compound  space group  system  functional  remark  result
amorphous InGaZnO4 surface carrying 6.9 × 10¹⁴ OH/cm²  -  band of the bend of OH bonded to Ga and In (mixed with the bend of OH bonded to two Zn; the 4th highest in wavenumber of 4 such; 2 modes per cell) at the reacting site before the step O-SiH2(NEt2)* + H2O → O-SiH2(OH)* + HNEt2 (earlier: SiH2(NEt2)2 binds at O-H and loses NEt2 as HNEt2), in-plane cell area of 1.2 nm²  DFT-PBEsol  not checked against measurements; one small patch, and a learned potential made the glass  infrared intensity (per cell, field normal to the surface) 9.5 km/mol
bixbyite In2O3  Ia-3  interstitial F, net spin 1 μB at charge 0 and 0 μB at charge -1  DFT-HSE06  one vibration describes it poorly; the host also self-traps holes; from an extrapolated curve; such barriers missed their lab check, and real ones can be far lower  classical capture barrier from the configuration-coordinate curves (hole capture at charge -1) 0.02 eV; Marcus capture barrier (hole capture at charge -1) 0.04 eV
gas-phase silylation TaH3Cp2 + Si2H6 → TaH2(SiH3)Cp2 + SiH4  -  -  ωB97M-V//ωB97X-D3(BJ)  not checked against measurements  reaction enthalpy at 298 K -44.0 kJ/mol; Gibbs energy of reaction at 100 °C and 1 bar -37.6 kJ/mol; Gibbs energy of reaction at 200 °C and 1 bar -35.1 kJ/mol; Gibbs energy of reaction at 300 °C and 1 bar -32.6 kJ/mol; Gibbs energy of reaction at 400 °C and 1 bar -29.8 kJ/mol
amorphous indium-gallium oxide (1:2 In:Ga)  -  O atom (bonded to 2 In and 2 Ga at 1.85 to 2.34 Å), melt-quench model no. 6, without defects  r2SCAN with semicore states  such values missed their lab check; a learned potential made the glass  quadrupole coupling C_Q of ¹⁷O 3.01 MHz
(0001) face of beta-Si3N4 carrying 6.0 NH2 and 6.0 NH groups per square nanometer  -  etch step (*N)2(*NH)Hf(NH2) + HF(g) → (*N)2(*NH)HfF + NH3(g) (HF replacing NH2; Hf in place of the reacting Si atom; the site also has a dative bond to *NH), simulation cell of 1.50 nm²  HSE06-D3(BJ)//r2SCAN+rVV10 with a ωB97M-V cluster correction  not checked against measurements; a proton is already shared or passed in the adsorbed state  adsorption energy before reaction (negative if bound) -0.95 eV
non-crystalline SiO2 on top of a single MoS2 monolayer  -  Si atom (bonded to 4 O at 1.55 to 1.66 Å; 1.6 Å from the defect's centre; 2.4 Å into the amorphous SiO2 from the interface) at an O dangling bond (backed by one Si) (charge -1; 1.5 Å into the amorphous SiO2 from the interface) in a stack  HSE06 on HSE06+D3(BJ) geometries  one small model of the interface  intrinsic-atomic-orbital (IAO) charge of Si (ground state) 1.77 e
antiferrodistortive SrTiO3  -  Ru_Ti, charge -1, spin 1/2, about C4h symmetry, nucleus: Ti with 6 O at 1.90 to 1.99 Å, 3.88 Å from the atom with the most spin, mean of 4 alike  DD-PBE0 on HSE06 geometries  not checked against measurements; some of the distortion may be the host's own; the sign means little, as η is near 1  quadrupole coupling eQVzz/h of ⁴⁷Ti 5.10 MHz
monoclinic ZrO2(-111) with a bridging hydroxyl coverage of 4.5 OH/nm²  -  reaction O-Zr(C5H5)(NMe2)2* + O3 → O-Zr(C5H5)(NMe2)(NMeCH2-OOOH)* (oxidant's insertion; following O-H* + ZrCp(NMe2)3 → O-Zr(C5H5)(NMe2)2* + HNMe2; the grafted Zr is bonded to two O of the surface), A = 1.33 nm² per surface cell  transition-state theory on rev-vdW-DF2//r2SCAN+rVV10  not checked against measurements; a barrierless path may exist; a lower path may exist; a spin crossing wasn't calculated; one determinant describes ozone poorly; other bonds change too  log10 of the rate of crossing the barrier in s⁻¹ (from the gas at 1 Torr, per free site, 200 °C) 4.5; log10 of the rate of crossing the barrier in s⁻¹ (from the gas at 1 Torr, per free site, 300 °C) 4.0; log10 of the rate of crossing the barrier in s⁻¹ (from the gas at 1 Torr, per free site, 400 °C) 3.6
GeCl(OH)3 + H2O → Ge(OH)4 + HCl (gas-phase protonolysis)  -  -  ωB97X-D3(BJ)  -  reaction entropy at 298 K and 1 bar -20.6 J/(mol K); zero-point contribution to the reaction enthalpy -4.8 kJ/mol
W(CH3O)Cl4 + CH3OH → W(CH3O)2Cl3 + HCl (gas-phase protonolysis)  -  -  PBE0-D3(BJ)//ωB97X-D3(BJ)  the same calculation in ωB97M-V missed its lab check on transition metals' reaction enthalpies; strong spin-orbit coupling is left out  reaction enthalpy at 298 K -21.4 kJ/mol
Pt at the coincidence interface of Cu(111) with two sheets of graphene  -  one solute atom per 0.66 nm², matched at 12:13 surface cells, rotated by 16.1°, graphene strained by -1.5% and -1.5%  RPBE+D4  the same calculation in r2SCAN missed its lab check; an idealized interface, with no sites tried inside the graphene  Rice-Wang change in the work of separation per solute atom (negative if embrittling) (solute on the Cu fracture surface) 0.09 eV
aqueous oxidation of the Si-Si bond of SiH-Si at a corner of a ten-atom cage cut from silicon and capped with H, as on a (111) face (a cluster model of silicon) by peracetic acid with HF  -  nonconcerted oxidation, 3 additional explicit H₂O, 1 M preformed etchant complex  B3LYP-D4/C-PCM  this method missed its lab check  Gibbs energy rise at 25 °C (between the two points that set ωB97M-V's barrier) 122.5 kJ/mol
4H polytype SiC(11-20), adsorbed I coverage 1.9 nm⁻² on the initially clean surface  -  reaction HI(g) → I(surface) + 1/2 H2(g), surface area of 1.07 nm² per cell  rev-vdW-DF2//r2SCAN+rVV10  r2SCAN+rVV10 missed its lab check on metals  mean reaction energy (from zero up to this coverage) -1.49 eV
bare WC(0001), ending in W  -  ordered monolayer of the amine C8H19N (R-NH2 → RNH2*, R = octyl), 4.55 × 10¹⁴ molecules/cm², 1 per cell  BEEF-vdW on rev-vdW-DF2 geometries  this kind of calculation missed its lab check; such changes were mostly too negative  change in work function on coating -2.75 eV
C1 Ta2  P-3m1  Zn_i  optB86b-vdW on r2SCAN geometries  not checked against measurements  solution energy (against bulk Zn) 4.60 eV
α-Al2O3  R-3c  C on O's site next to Y on Al's site, charge +1, spin 1/2, about C1 symmetry, nucleus: O with 1 C at 1.54 Å and 3 Al at 1.88 to 2.07 Å, 1.54 Å from the atom with the most spin  r2SCAN on HSE06 geometries  a lower, rearranged state exists; in a test radical the isotropic part was over 25% off the all-electron value  isotropic ¹⁷O hyperfine coupling a -12.5 MHz; axial ¹⁷O hyperfine coupling b (A∥ = a + 2b) -6.79 MHz